How well do first-principles methods describe MnTa3S6 (P6322)?

### Band gap
| source | value | notes |
|---|---|---|
| HSE | 0.00 eV | calculated |
| r²SCAN | 0.00 eV | calculated |
| r2SCAN+rVV10 | 0.00 eV | calculated |
| expt. | 0 eV | metallic, no gap |